According to MACE-MPA-0 (machine-learned potential), Sn2CdZnO4 [Pm] has a volume of 16.4 Å³/atom.
At the WC level, Nb3S8V3 [Pm, No. 6] shows a density of states within about 0.4 eV of the Fermi level of 0.480 states/eV per atom.
At the LDA level, Ge3N4 [I-43d, No. 220] shows a calculated smallest direct gap of 2.427 eV.
According to PBEsol, GaInMgO4 [R3m, No. 160] has a static permittivity of 9.9.
According to revPBE+D3(BJ), an atomically thin sheet of AgBiP2Te6 has a lowest optical phonon at the zone centre (negative if imaginary) of 24.71 cm⁻¹.
According to PBE, CdCu3O4 [Cm, No. 8] has a density of states within about 0.4 eV of the Fermi level of 0.832 states/eV per atom.
According to PBEsol, CdZnW2O8 [P2] (remark: doubtful) has a mean electron mass of 1.92 m_e.
At the PBEsol level, CGe3Si4 [Amm2, No. 38] shows a lattice constant a of 3.711 Å, a lattice constant b of 7.471 Å, a lattice constant c of 10.54 Å, a density of 3.892 g/cm³, a mean distance to the nearest neighbour of 2.165 Å and a shortest distance from Si to its first shell of neighbours of 1.988 Å.